1. monoclinic HfO2 [P2_1/c], Si–Si defect pair (Si_Hf–Si_Hf), charge -1, spin 1/2, about C1 symmetry, nucleus: Si with 3 O at 1.67 to 1.70 Å, part of the defect and with the most spin: HSE06 (remark: this charge is never the stable one) site spin magnetisation (Voronoi-cell integration) 0.610 electrons, s contribution to the site's PAW-sphere spin magnetisation 0.177 electrons, Np↑ − Np↓ in the atom's PAW sphere 0.172 electrons, atomic d spin population ρd (PAW sphere) 0.006 electrons
2. SiO2(101)-supported Ag_4 (α-cristobalite phase, 2.4 –OSiMe3 and 2.4 –OH per nm² of surface), lowest-energy structure found, unreacted with the surface: rev-vdW-DF2 (remark: the same calculation in r2SCAN+rVV10 missed its lab check; may include a change of the surface itself; an atom lies within the surface; a cluster changed between flat and heaped in this method; the flat form isn't level) formation energy per atom with respect to bulk metal 1.35 eV, mean adsorption energy per atom relative to free atoms (positive = exothermic) 1.41 eV, ΔE of fission into supported clusters of size 2 and 2 0.80 eV
3. Al cluster of 3 atoms on β-Si3N4(10-10) carrying 4.5 NH2/nm² and 4.5 NH/nm², lowest-energy structure found, unreacted with the surface: r2SCAN+rVV10 (remark: this method missed its lab check; may include a change of the surface itself; the flat form isn't level) per-atom dissociation energy of the supported cluster into isolated adatoms 0.97 eV
4. V_N–H pair near the Si3N4/GaN heterointerface on the polar faces, 5.1 Å deep in a-Si3N4 on Ga-face GaN (0001), interface 1: HSE06 (remark: one site in one model; includes a wider rearrangement of the stack; its rebonding leaves an atom further out short of a bond; the passivant doesn't stay bonded at the defect; its depth differs with its charge; not checked against measurements) H binding energy (positive if bound) relative to interstitial H 1.8 Å into amorphous Si3N4, Fermi level at the VBM of GaN -2.34 eV
5. W [Pm-3n], Cl trapped at a vacancy, most stable inequivalent W site, Cl coordinated by 8 W, vacancy formation included, μ_Cl from Cl2 gas: r2SCAN+rVV10 on rescaled r2SCAN geometries (remark: not checked against measurements) E_sol (no ZPE) 4.39 eV, E_sol incl. r2SCAN ZPE 4.42 eV
6. bare Co(0001) surface, ordered monolayer of the phosphonic acid C11H26NO3P (R-PO(OH)2 → RPO3H* + ½ H2, R = 11-aminoundecyl): rev-vdW-DF2 (remark: this kind of calculation missed its lab check) surface density that minimises the energy per adsorbed molecule (3.17, 3.81 and 4.76 compared) 4.76 molecules/nm²
7. InGaZnO4 [P2/m], W on In's site next to interstitial O, with its cations ordered, on the In site with 6 O neighbours at a mean 2.19 Å, net spin 0 μB at charge +1 and 1 μB at charge 0, in a metastable form at charge +1: HSE06 (+/0) charge transition level above the VBM 2.75 eV, (+/0) charge transition level below the CBM 0.27 eV
8. a-Ga2O3, reaction Ga-O + H2S → Ga-SH + H-O of one molecule with one Ga-O bond, attack on Ga bonded to 5 O, cleaving one typical 1.85 Å bond to O that bridges 2 Ga at 126°: PBE0-D3(BJ) on r2SCAN+rVV10 geometries (remark: barely checked against measurements; a learned potential made the glass; other bonds change too; probably about 0.2 eV too low, to judge by coupled cluster on molecules; the search is unsure in glasses with a metal; the attacked bond doesn't fully break) transition-state energy relative to the gas-phase molecule and pristine glass 1.83 eV, ETS − E(lowest state of the molecule beside the bond) 0.44 eV
9. Rh2Si (rhodium silicide) [Pnma], off-center N on Rh's site, Wyckoff 4c site of Rh, shortest interatomic distance 2.39 Å (to Si): RPBE (remark: not checked against measurements) formation energy relative to the most stable N site in the extreme Si-rich limit, where a native defect has zero formation energy 0.46 eV, formation energy relative to the most stable N site, at the midpoint of the chemical potential range 0.46 eV
10. monoclinic ZrO2 [P21/c], La on Zr's site next to Nb on Zr's site, in its lowest form at each charge: HSE06 (remark: not checked against measurements) ΔE^f (q = 0, hydrostatic, ΔV/V0 = -1.5%) 173 meV, ΔE^f (q = 0, hydrostatic, ΔV/V0 = +1.5%) -199 meV, formation energy at +2% (001) biaxial strain relative to the unstrained crystal, q = 0 -303 meV, formation energy change ΔE_form of the defect in charge state 0 (uniaxial stress ∥ [100], -1% strain) 48 meV, formation energy change ΔE_form of the defect in charge state 0 (uniaxial stress ∥ [100], +1% strain) -57 meV
11. bare Ag(111) surface, ordered monolayer of C6H6O (R-OH → RO* + ½ H2, R = phenyl), grafting density 3.97 molecules/nm², 2 per simulation cell: r2SCAN+rVV10 on rev-vdW-DF2 geometries (remark: not checked against measurements) SAM formation energy per molecule vs the unfunctionalized surface and gas-phase precursor (negative if exothermic) -0.38 eV, bare-surface work function Φ0 4.55 eV
12. SiH4* → SiH3* + H* on Ni/Si-terminated NiSi(111) with 1.9 Me-amd per nm², 1.54 nm² cell, Me-amd: N,N'-dimethylacetamidinate: r2SCAN+rVV10//rev-vdW-DF2 (remark: the same calculation in rev-vdW-DF2 missed its lab check on clean surfaces' barriers; the layer rearranges into a higher form than its reference, and a lower one may exist; the search may have missed a lower arrangement of the layer) reverse barrier height, Eb,rev, from products at infinite separation on the surface 1.24 eV